Simulation summary

At the HSE06+D3(BJ) level, rhombohedral WSnS2Se2 (space group R3m) (remark: doubtful) shows a theoretical electronic band gap of 0.2 eV.

At the r²SCAN level, tetragonal La2Ni4CoSi3 (space group P-4m2) (+5.4% [100]/[001] shear strain) shows a theoretical electronic band gap of 0.0 eV.

At the GGA-PBEsol level, monoclinic NbPt (space group P2/m) shows a theoretical electronic band gap of 0.0 eV. In the lab, NbPt (phase not stated) shows a band gap of 0 eV (a metal, no gap).

At the evGW0@r²SCAN level, Sc2As2Se3Te3 (space group Pm) (at 4 GPa) shows a theoretical electronic band gap of 0.5 eV.